DFT results

When wurtzite-structure ZnO with 8.33% of its cation sites occupied by Be (single-domain, fully relaxed Zn₄₄Be₄O₄₈ supercell, one special quasi-random structure) is calculated with DFT-LDA (remark: the same calculation in r2SCAN+rVV10 missed its lab check), the d33 is 10.3 pm/V, the d31 is -5.2 pm/V, the d15 is -12.3 pm/V and the effective d33,f of a film clamped by its substrate, along c is 5.10 pm/V.
When N_i in a supercell of a-HfO₂ between TaN(001) electrode slabs with an added 4.8 O per nm² (d = 1.6 Å from the electrode's outermost plane, interface 1, 8.0×10¹³ cm^-2) is calculated with r2SCAN meta-GGA (remark: one site in one model; another form of the defect shifts it differently; only its sign was checked against measurements), the electron barrier shift (positive for an increase in effective work function) is 0.07 eV.
When the aqueous cleavage of the Si-N bond of SiH-NH at a corner of the cage Si4(NH)6, whose other corners bear H (a cluster model of silicon nitride) by acid hydrolysis with H3O⁺ (associative pathway, 3 additional explicit waters, etchant concentration 1 mol/L) is calculated with PBE0-D3(BJ)/SMD//B3LYP-D4 (remark: this method missed its lab check; no saddle was found, so a constrained structure stands in for it), the activation free energy from the separated reactants to the first transition state (Si–O bond formation) at 25 °C is -5.5 kJ/mol.
When H at the (21-31) twin boundary in hcp Ru (most stable interstitial site, one solute atom per 0.93 nm²) is calculated with r2SCAN meta-GGA (remark: this method missed its lab check), the solute trapping energy relative to an interstitial site in bulk Ru, negative if trapped is -0.42 eV.
We ran HSE06 hybrid DFT on orthorhombic MoPt₂ (space group #71) (remark: not checked against measurements; the lattice has imaginary phonons at 295 K in one or more functionals) and found that its G/A (ballistic) across (111) is 1.04 ×10¹⁵ S/m² and its ⟨G/A⟩ in the ballistic limit, averaged over all plane normals is 0.870 ×10¹⁵ S/m².
We ran ωB97X-D3(BJ) on gaseous Se(NH2)⁺ (singlet, cation of: amidoselenium) and found that its vibrational wavenumber in the harmonic approximation (mode 1 out of 6, lowest first) is 797 cm⁻¹, its vibrational wavenumber in the harmonic approximation (mode 2 out of 6, lowest first) is 922 cm⁻¹, its vibrational wavenumber in the harmonic approximation (mode 3 out of 6, lowest first) is 978 cm⁻¹, its vibrational wavenumber in the harmonic approximation (mode 4 out of 6, lowest first) is 1609 cm⁻¹, its vibrational wavenumber in the harmonic approximation (mode 5 out of 6, lowest first) is 3467 cm⁻¹ and its vibrational wavenumber in the harmonic approximation (mode 6 out of 6, lowest first) is 3583 cm⁻¹.
We ran HSE06 on r2SCAN geometries on the I_1 stacking fault on (0001) in hexagonal cadmium(II) sulfide (space group #186) (ε_⊥ = −3% (tension positive), energies as enthalpies at the resulting constant normal stress) and found that its change in electron potential energy across the fault in the direction of the cation face is -0.058 eV.
When the reaction Al(acac)(CH3)* → Al(acac)* + CH3* on Al/Sc-terminated Al3Sc(111) (acac: acetylacetonate) is calculated with r2SCAN+rVV10//rev-vdW-DF2 (remark: the same calculation in rev-vdW-DF2 missed its lab check), the E_a from the adsorbed reactant is 1.11 eV.